Simulation summary

Calculations on a surface Ga atom (bonded to 2 As, and to F of the adsorbate; 0.3 Å below the adsorbate-free surface's top heavy atom) beside reacted NF3 (split into FN (on As and Ga) and 2 × F (on Ga)) on bare GaAs(110) (coverage 0.74 per nm²) with r2SCAN ΔSCF on r2SCAN+rVV10 geometries (remark: its lab check passed, but had no case like this; other products may be lower) yield a Ga 2p3/2 relative binding energy (substrate line set to zero) of 0.38 eV, a Ga 2p3/2 core-level shift excluding final-state screening, relative to the same line of the substrate of -0.13 eV and a ΔBE_final(Ga 2p3/2) vs. substrate peak of 0.51 eV.
With HSE06 on r2SCAN geometries, we obtain for an O atom (of a hydroxyl; neighbours Zn at 2.06 Å (which has 4 O), Zn at 2.14 Å (5 O), Zn at 2.15 Å (4 O); H at 0.976 Å; 0.98 Å from the defect) at interstitial H (charge -1; as a hydroxyl; nearest metals Zn at 2.4 Å, Zn at 2.5 Å, Zn at 2.7 Å, Zn at 2.8 Å and In at 2.8 Å) in amorphous In-Zn-O with In:Zn = 1:5 (remark: such values missed their lab check; a learned potential made the glass; it may ionize in a larger cell; metals trap two of the electrons, and in HSE06 such forms are almost never as stable as charge +1; includes a lasting rearrangement of the glass) a C_Q(¹⁷O) of -6.06 MHz and an EFG tensor asymmetry of 0.46.
Calculations on SiH3N(CH3)2 adsorbed on Si-terminated tetragonal MoSi2(112) precovered with 19.4 Mo per nm² (1.24 nm² cell) with r2SCAN+rVV10//rev-vdW-DF2 (remark: the same calculation in rev-vdW-DF2 missed its lab check on clean surfaces; the surface itself rearranges; the layer rearranges into a lower form than its reference; an adsorbed state may be short-lived; it may split as it lands) yield a chemisorption or physisorption energy (negative if bound) of -4.06 eV.
Calculations on an O atom (bonded to 1 Zr at 1.93 Å and 1 Hf at 1.94 Å with an angle of 126°; 2.5 Å from the defect's centre; 0.5 Å into the orthorhombic Hf0.5Zr0.5O2 from the interface) at an O vacancy (charge 0; 3.0 Å into the orthorhombic Hf0.5Zr0.5O2 from the interface) in a stack of (100)-oriented orthorhombic Hf₀.₅Zr₀.₅O₂ on amorphous SiO₂ with HSE06 ΔSCF (remark: atoms' shifts narrowly missed their lab check; one small model of the interface; the alloy is an ordered stand-in) yield a chemical shift of the O 1s line relative to its mean in defect-free orthorhombic Hf₀.₅Zr₀.₅O₂ of -0.67 eV.
Calculations on the reaction Si-N + H2S → Si-SH + H-N of one molecule with one Si-N bond in amorphous Si2N2O (at one 1.72 Å bond picked for a low transition state, with the attacked Si bonded to 1 O and 3 N, and the leaving N to 3 Si at angles of 87° and 122° to the bond) with r2SCAN+rVV10 (remark: a learned potential made the glass; the attacked bond doesn't fully break) yield a ZPE(products) − ZPE(free reactant molecule) − ZPE(empty glass) of 0.17 eV.
With PBE0-D3(BJ) on r2SCAN+rVV10 geometries, we obtain for the reaction Si-O + HBr → Si-Br + H-O of one molecule with one Si-O bond in a-SiO_x with x = 1.75 (simulation cell: Si₄₀O₇₀) (single typical site: bond length 1.62 Å, Si under attack with 4 O neighbors, departing O with 2 Si neighbors and a bond angle of 127°) (remark: barely checked against measurements; the glass is a bond-switching model; probably about 0.2 eV too low, to judge by coupled cluster on molecules; the attacked bond doesn't fully break) a transition-state energy relative to the gas-phase molecule and pristine glass of 1.64 eV and an Ea (from the molecule's lowest state next to the bond) of 1.81 eV.
Calculations on CH₃ adsorbate on Ru(0001) predosed with 1.3 dmpd per square nanometre (1.59 nm² cell, dmpd: 2,4-dimethylpentadienyl) with rev-vdW-DF2 (remark: this method missed its lab check on clean surfaces) yield a chemisorption or physisorption energy (negative if bound) of -2.32 eV.
With HSE06 ΔSCF on r2SCAN+rVV10 geometries, we obtain for an O atom (in C3H9O4Si; bonded to O and Si) of the adsorbed product of the step O-SiHMe(OEt)* + O3 → O-SiH(OEt)(OOOMe)* (earlier: SiHMe(OEt)2 binds at O-H and loses OEt as EtOH) on α-cristobalite SiO₂(101) surface with 4.9 single silanol groups per nm² (surface coverage 0.61 nm⁻²) (remark: not checked against measurements; the product may have lower forms; less sure, as electrons probably drifted into a level that the hole pulls down) a chemical shift ΔEb of the oxygen 1s binding energy relative to oxygen bonded to oxygen in O₃ vapour of -3.24 eV.
Calculations on an interstitial O atom close to the interface between SiO₂ and 4H-SiC(1-100) (4.7 Å from interface 2 on the a-SiO₂ side, q = 0: 1 O + 1 Si neighbours, q = -2: 2 Si neighbours) with r²SCAN (remark: one site in one model; the same calculation in HSE06 missed its lab check) yield an effective correlation energy U (negative for negative-U behavior), charge state -1 of 0.31 eV.
With r2SCAN+rVV10, we obtain for a shorted capacitor of polar (Pca21) HfO2 (001) between Ti-ended TiN(111) electrodes (8 cation planes thick, rock-salt TiN strained to fit the film, abrupt single-domain model, polarization counted from cubic fluorite, with 1/2 O removed and 1/2 N added for each outermost cation at its top interface, polarized toward the top interface, at the interface that the polarization points away from) (remark: not checked against measurements) a film–electrode spacing, measured from the outermost cations to the first electrode plane of 2.75 Å, a buckling of the first electrode layer of 0.19 Å, an areal charge density σ of the nearer electrode half from Bader analysis of 6.21 e/nm², a mean O Bader charge (outermost O sites of the film) of -1.40 e and a maximum height of the film's O atoms above its outermost cation plane of 1.65 Å.
Calculations on vacancy-mediated migration of Mo in cubic ZrC (space group #225) (Zr-site substitutional–vacancy pair, vacancy also on the Zr site) with r²SCAN yield a Bader charge of Mo in the lowest-energy configuration of 1.40 e, a m_Mo, lowest-energy state of 0 μ_B, a ground-state relaxation volume of -3.0 Å³ and a shortest Mo-C distance in the lowest-energy state of 2.00 Å.
Calculations on the Ca_Al–Li_Al complex in AlN (charge -2, spin 1/2, about Cs symmetry, nucleus: N with 2 Al at 1.83 Å, 1 Li at 2.07 Å and 1 Ca at 2.16 Å, with the most spin) with r2SCAN on HSE06 geometries yield an e²Qq/h (¹⁴N) of 5.56 MHz and a ∫(ρ↑ − ρ↓) dV over the atom's Voronoi cell of 0.743 electrons.
Calculations on Mnᵢ in cubic Y₂O₃ (space group #206) with HSE06 (remark: a lower state may be missing; this method missed its lab check) yield a highest thermodynamically stable charge state of 4 e and a lowest stable defect charge state of -1 e.
With rev-vdW-DF2, we obtain for a single antimony adatom on the silicon (100)-(2×1) surface with one hydrogen atom bonded to every dimer atom (remark: not checked against measurements) an adsorption energy referenced to the isolated gas-phase atom (negative if bound) of -2.205 eV.
Calculations on Sr on Hf's site next to Ta on Hf's site in monoclinic HfO2 (space group P21/c) (charge 0, spin 1/2, about C1 symmetry, nucleus: Hf with 7 O at 1.97 to 2.41 Å, 2.09 Å from the atom with the most spin) with DD-PBE0 on HSE06 geometries yield a ∫(ρ↑ − ρ↓) dV over the atom's Voronoi cell of -0.013 electrons.
Calculations on vacancy-mediated migration of Fe in cubic RuTi (space group #221) (at a Ru lattice site with a paired Ru vacancy, rich limits bounded by the pure elements or by spontaneously forming vacancies, no competing compounds included) with r²SCAN (remark: this method missed its lab check; an upper bound; diffusion in real samples may be far faster) yield a Ru-rich activation energy for diffusion via equilibrium vacancies of 7.10 eV and a Ti-rich activation energy for diffusion via equilibrium vacancies of 5.41 eV.
With DD-r2SCAN, we obtain for Fe on Al's site in rhombohedral LaAlO3 (space group R-3c) (net spin 5 μB at charge 0 and 4 μB at charge -1) (remark: such values missed their lab check) a vertical emission energy for radiative electron capture at charge state 0 of 0.90 eV, a vertical optical transition energy for electron ionization at q = -1 of 3.00 eV, a classical (Franck-Condon) emission energy for radiative hole capture at charge -1 of 3.25 eV and a vertical absorption energy for exciting a valence band electron to the defect at charge 0 of 5.35 eV.
Calculations on Pt_Hf in ordered Hf₀.₅Zr₀.₅O₂ (space group #4) (alloy with an ordered atomic arrangement) with DD-RSH-CAM (remark: the carriers may be the host's own; a charge may not be stable) yield a highest thermodynamically stable charge state of 2 e.
Calculations on the B_Si–Mg_Si complex in 4H-SiC (4H polytype, charge +1, spin 1, on the quasi-cubic site of Si and the quasi-cubic site of Si, about C1 symmetry, nucleus: C with 3 Si at 1.85 to 1.87 Å and 1 Mg at 2.15 Å, with the most spin) with PBEsol on HSE06 geometries yield a carbon-13 contact hyperfine coupling of 12.2 MHz, a dipolar part of the ¹³C hyperfine interaction, (A∥ − A_iso)/2 of 15.8 MHz and a ∫(ρ↑ − ρ↓) dV over the atom's Voronoi cell of 0.351 electrons.
Calculations on the reactant complex of the gas-phase protolysis TaH3Cp2 + HCl → TaH3CpCl + CpH (multiplicity: singlet) with PW6B95-D3(BJ)//ωB97X-D3(BJ) (remark: not checked against measurements) yield a ΔH(298 K) relative to separated reactants of -30.3 kJ mol⁻¹.
With harmonic transition-state theory on rev-vdW-DF2, we obtain for the reaction C2H4* → CH2CH* + H* on Ir(100) (remark: this method missed its lab check on barriers) a 200 °C forward rate constant, log10(k/s⁻¹) of 11.2, a 300 °C forward rate constant, log10(k/s⁻¹) of 11.4, a 400 °C forward rate constant, log10(k/s⁻¹) of 11.6, a log10 of the reverse reaction rate per site in s⁻¹ at unit coverages and 300 °C of 6.4 and a log10 of the reaction probability per gas-surface collision at 300 °C of 0.0.
Calculations on a single niobium adatom at an A-type step, with its square microfacet, on Os(0001) with r2SCAN+rVV10 (remark: this method missed its lab check on metal adatoms) yield an atomic adsorption energy at the ascending step edge, relative to the free atom (negative if bound) of -8.274 eV.
Calculations on interstitial F (Fᵢ) diffusion in GaSb (path: the lowest for long-range travel, charge -1) with PBEsol (remark: not checked against measurements) yield a ΔP_min, lowest principal value of the transition-state elastic dipole tensor less the orientational average of the ground-state one (P > 0 for expansion) of -3.2 eV, a middle eigenvalue of ΔP = P_saddle − ⟨P_ground state⟩, with ⟨ ⟩ the average over orientations (positive for lattice expansion) of 2.5 eV and a highest principal value of the activation elastic dipole tensor (saddle point minus orientation-averaged ground state, positive for expansion) of 2.5 eV.
With DD-r2SCAN, we obtain for the Al_Si–C_Si complex in beta-Si₃N₄ (spin state with total moment 1 μB for defect charge 0 and 0 μB for defect charge -1, metastable form of the defect at charge 0) a total mass-weighted distortion ΔQ (0/-1) of 1.18 amu^½ Å and a maximum atomic displacement between charge states 0 and -1 of 0.12 Å.
Calculations on F-for-S substitution in suspended single-layer SnS with puckered (phosphorene-like) structure with r2SCAN+rVV10 (remark: such values missed their lab check) yield an E(2-/-) - E_VBM of 2.28 eV, an E_CBM - E(2-/-) of -0.41 eV, a vacuum-aligned ε(-1/-2) of -2.67 eV, an E(-/+) - E_VBM of 1.30 eV, an E_CBM - E(-/+) of 0.57 eV and a vacuum-aligned ε(+1/-1) of -3.65 eV.
With r²SCAN, we obtain for an O atom (bonded to 1 In and 3 Zn; 3.52 Å from the defect) at interstitial H (charge -1; as a hydroxyl; nearest metals Zn at 2.5 Å, Zn at 2.6 Å, Zn at 2.7 Å, Zn at 2.7 Å and Zn at 2.8 Å) in amorphous In-Zn-O with In:Zn = 1:3 (remark: not checked against measurements; a learned potential made the glass; it may ionize in a larger cell; metals trap two of the electrons, and in HSE06 such forms are almost never as stable as charge +1; includes a lasting rearrangement of the glass; without the cell's charged background, about 0.2 eV higher per unit of positive charge; with the core hole its sign may differ) an O 1s binding energy shift in the initial-state approximation, relative to the O mean in the pristine film of 0.04 eV and an initial-state ΔBE(O 1s) vs. the same atom without the defect of -0.12 eV.
Calculations on the Cr(C₂H₄)(CO)₄⁻ + CO⁺ ion-pair channel of gas-phase Cr(C₂H₄)(CO)₅ under electron impact with ωB97M-V//ωB97X-D3(BJ) (remark: not checked against measurements) yield a reaction threshold energy from thermochemistry at 0 K of 14.13 eV.
Calculations on cyclopentadiene on the Rh(100) surface with r2SCAN+rVV10//rev-vdW-DF2 (remark: the same calculation in rev-vdW-DF2 missed its lab check on binding energies) yield a harmonic ΔG_ads at 200 °C, 10 Pa of -1.73 eV, a harmonic ΔG_ads at 300 °C, 10 Pa of -1.45 eV and a harmonic ΔG_ads at 400 °C, 10 Pa of -1.18 eV.
With r²SCAN, we obtain for an O atom (bonded to 2 Ga and 1 Zn; 2.71 Å from the defect) at an O vacancy holding one H (charge -1; as H on metal; the missing O was bonded to 3 Ga; nearest metals Ga at 1.5 Å, Ga at 2.0 Å, Zn at 2.7 Å, Ga at 2.8 Å and Zn at 3.4 Å) in amorphous Ga-Zn oxide (Ga:Zn = 2:1) (remark: such values missed their lab check; a learned potential made the glass; metals trap two of the electrons) a C_Q(¹⁷O) of -5.03 MHz and an EFG tensor asymmetry of 0.83.
With PBE0-D3(BJ)//ωB97X-D3(BJ), we obtain for the reactant complex of the gas-phase ligand exchange WOF4 + Al(N(CH3)2)3 → WO(N(CH3)2)F3 + Al(N(CH3)2)2F (multiplicity: singlet) (remark: not checked against measurements) a ΔH(298 K) relative to separated reactants of -132.2 kJ mol⁻¹.
Calculations on an unsupported nanowire of diameter 1.33 nm with its axis along [010], made of orthorhombic IrSi (space group #62) (32-atom Ir₁₆Si₁₆ repeat unit) with PBEsol on rescaled r2SCAN geometries (remark: this method missed its lab check on elements' work functions) yield an electron work function of 4.73 eV.
With PBEsol on HSE06 geometries, we obtain for N on O's site in ZrSiO4 (space group I41/amd) (charge +2, spin 1/2, about C1 symmetry, nucleus: O with 1 N at 1.40 Å, 1 Si at 1.78 Å and 2 Zr at 2.45 to 2.53 Å, 1.4 Å from the atom with the most spin) (remark: a lower, rearranged state exists) an isotropic part of the ¹⁷O hyperfine tensor of -13.6 MHz, an anisotropic part b of the ¹⁷O hyperfine interaction (A∥ = a_iso + 2b) of -15.3 MHz, an eQV_zz/h at the ¹⁷O nucleus of -11.8 MHz and a ∫(ρ↑ − ρ↓) dV over the atom's Voronoi cell of 0.083 electrons.